DFT results

According to Boltzmann equation in PET-MAD, on a structure that the potential relaxed and DFT didn't, rhombohedral Bi4 In3 La1 Ni7 Zr6 (R3) (temperature: 300) has a four-phonon scattering fraction for heat-carrying phonons at 300 K (BTE, MLIP) of 3.0 %, a phonon MFP at 50% of cumulative κL at 300 K from the Boltzmann transport equation with an MLIP of 68.5 nm, a BTE-calculated a-axis lattice thermal conductivity κL at T = 300 K using a machine learning potential (MLP) of 4.37 W m⁻¹ K⁻¹, a κph,b (300 K, MLIP + BTE) of 4.37 W m⁻¹ K⁻¹ and a c-axis κ_lat at 300 K from Boltzmann transport with a machine-learned force field of 4.59 W m⁻¹ K⁻¹.
According to Boltzmann equation in PET-MAD, on a structure that the potential relaxed and DFT didn't, orthorhombic cadmium indium tin phosphide CdIn2SnP4 (Pmm2) (temperature: 300) has a four-phonon scattering fraction for heat-carrying phonons at 300 K (BTE, MLIP) of 19.0 %, a phonon MFP at 50% of cumulative κL at 300 K from the Boltzmann transport equation with an MLIP of 290.9 nm, a BTE-calculated a-axis lattice thermal conductivity κL at T = 300 K using a machine learning potential (MLP) of 21.00 W m⁻¹ K⁻¹, a κph,b (300 K, MLIP + BTE) of 17.47 W m⁻¹ K⁻¹ and a c-axis κ_lat at 300 K from Boltzmann transport with a machine-learned force field of 17.87 W m⁻¹ K⁻¹.
At the Boltzmann equation in PET-MAD, on a structure that the potential relaxed and DFT didn't level, tetragonal Cu10 Ge5 Hg1 Te20 Zn4 (I-4) (temperature: 300) shows a four-phonon scattering fraction for heat-carrying phonons at 300 K (BTE, MLIP) of 12.9 %, a phonon MFP at 50% of cumulative κL at 300 K from the Boltzmann transport equation with an MLIP of 117.0 nm, a BTE-calculated a-axis lattice thermal conductivity κL at T = 300 K using a machine learning potential (MLP) of 3.71 W m⁻¹ K⁻¹, a κph,b (300 K, MLIP + BTE) of 3.71 W m⁻¹ K⁻¹ and a c-axis κ_lat at 300 K from Boltzmann transport with a machine-learned force field of 3.64 W m⁻¹ K⁻¹.
At the Boltzmann equation in PET-MAD, on a structure that the potential relaxed and DFT didn't level, cubic B1 Be30 Cu1 Se32 (P-43m) (temperature: 300) shows a four-phonon scattering fraction for heat-carrying phonons at 300 K (BTE, MLIP) of 7.6 %, a phonon MFP at 50% of cumulative κL at 300 K from the Boltzmann transport equation with an MLIP of 217.8 nm, a BTE-calculated a-axis lattice thermal conductivity κL at T = 300 K using a machine learning potential (MLP) of 26.81 W m⁻¹ K⁻¹, a κph,b (300 K, MLIP + BTE) of 26.81 W m⁻¹ K⁻¹ and a c-axis κ_lat at 300 K from Boltzmann transport with a machine-learned force field of 26.81 W m⁻¹ K⁻¹.
According to Boltzmann equation in PET-OMat, on a structure that the potential relaxed and DFT didn't, monoclinic calcium gadolinium thorium arsenide CaGd2ThAs4 (P2/c) (temperature: 300) has a four-phonon scattering fraction for heat-carrying phonons at 300 K (BTE, MLIP) of 6.1 %, a phonon MFP at 50% of cumulative κL at 300 K from the Boltzmann transport equation with an MLIP of 61.8 nm, a BTE-calculated a-axis lattice thermal conductivity κL at T = 300 K using a machine learning potential (MLP) of 5.64 W m⁻¹ K⁻¹, a κph,b (300 K, MLIP + BTE) of 6.21 W m⁻¹ K⁻¹ and a c-axis κ_lat at 300 K from Boltzmann transport with a machine-learned force field of 6.26 W m⁻¹ K⁻¹.
According to Boltzmann equation in PET-MAD, on a structure that the potential relaxed and DFT didn't, rhombohedral potassium thallium indium sulfide KTl3In4S8 (R-3m) (temperature: 300) has a four-phonon scattering fraction for heat-carrying phonons at 300 K (BTE, MLIP) of 11.4 %, a phonon MFP at 50% of cumulative κL at 300 K from the Boltzmann transport equation with an MLIP of 3.7 nm, a BTE-calculated a-axis lattice thermal conductivity κL at T = 300 K using a machine learning potential (MLP) of 1.11 W m⁻¹ K⁻¹, a κph,b (300 K, MLIP + BTE) of 1.11 W m⁻¹ K⁻¹ and a c-axis κ_lat at 300 K from Boltzmann transport with a machine-learned force field of 0.87 W m⁻¹ K⁻¹.
According to Boltzmann equation in PET-OMat, on a structure that the potential relaxed and DFT didn't, tetragonal sodium lead nickel oxide Na2PbNiO4 (I-42d) (temperature: 300) has a four-phonon scattering fraction for heat-carrying phonons at 300 K (BTE, MLIP) of 3.6 %, a phonon MFP at 50% of cumulative κL at 300 K from the Boltzmann transport equation with an MLIP of 83.7 nm, a BTE-calculated a-axis lattice thermal conductivity κL at T = 300 K using a machine learning potential (MLP) of 3.56 W m⁻¹ K⁻¹, a κph,b (300 K, MLIP + BTE) of 3.56 W m⁻¹ K⁻¹ and a c-axis κ_lat at 300 K from Boltzmann transport with a machine-learned force field of 3.46 W m⁻¹ K⁻¹.
At the Boltzmann equation in PET-MAD, on a structure that the potential relaxed and DFT didn't level, Mo2CrB6P12 (P-62m) (temperature: 300) shows a four-phonon scattering fraction for heat-carrying phonons at 300 K (BTE, MLIP) of 3.5 %, a phonon MFP at 50% of cumulative κL at 300 K from the Boltzmann transport equation with an MLIP of 150.6 nm, a BTE-calculated a-axis lattice thermal conductivity κL at T = 300 K using a machine learning potential (MLP) of 82.22 W m⁻¹ K⁻¹, a κph,b (300 K, MLIP + BTE) of 82.22 W m⁻¹ K⁻¹ and a c-axis κ_lat at 300 K from Boltzmann transport with a machine-learned force field of 39.10 W m⁻¹ K⁻¹.
According to Boltzmann equation in PET-MAD, on a structure that the potential relaxed and DFT didn't, rhombohedral magnesium cadmium sulfide Mg3Cd5S8 (R3m) (temperature: 300) has a four-phonon scattering fraction for heat-carrying phonons at 300 K (BTE, MLIP) of 21.1 %, a phonon MFP at 50% of cumulative κL at 300 K from the Boltzmann transport equation with an MLIP of 34.4 nm, a BTE-calculated a-axis lattice thermal conductivity κL at T = 300 K using a machine learning potential (MLP) of 8.93 W m⁻¹ K⁻¹, a κph,b (300 K, MLIP + BTE) of 8.93 W m⁻¹ K⁻¹ and a c-axis κ_lat at 300 K from Boltzmann transport with a machine-learned force field of 4.00 W m⁻¹ K⁻¹.